Simulation summary

BiHgSr (space group P3m1), no spin by r2SCAN => atomic volume 33 Å³ per atom
Ra2BeCl6 (space group Fm-3m) by r²SCAN+rVV10 => calculated minimum vertical gap between the valence and conduction bands 5.19 eV
LiPtH (space group P4/mmm) by r2SCAN => bulk resistivity at room temperature 3 μΩ-cm
WO3 (space group Amm2) by HSE06 => calculated minimum vertical gap between the valence and conduction bands 3.87 eV [lab value: WO3 (P21/c): smallest direct gap 3.5 eV (direct optical gap, photoelectrochemical)]
NaLi2N3O9 (space group C2/c) by r2SCAN => atomic volume 10 Å³ per atom
Ti8CaBa7O24 (space group R3m) by r²SCAN+rVV10 => net spin moment 0.0 Bohr magnetons per atom
BaH2SiP4O14 (space group P-1) by r2SCAN => E_f -2.4 eV/atom
SnTe2 (space group I4/mcm) by r²SCAN+rVV10 => net spin moment 0.0 Bohr magnetons per atom
ThSbTe (space group P4/nmm) by vdW-DF-cx => atomic volume 29 Å³ per atom
OsSc4Cl4 (space group C2/c) by r2SCAN => mean κ_lat at 300 K with no phonon–isotope scattering (r2SCAN phonon BTE) 2.78 W/m·K, relative weight of four-phonon processes in the scattering of heat-conducting phonons at 300 K (r2SCAN Boltzmann transport) 5 %
Y2CaGe (space group R-3m), no spin by r2SCAN => E_f -0.4 eV/atom
NiSc3C4 (space group Immm) by BEEF-vdW => net spin moment 0.0 Bohr magnetons per atom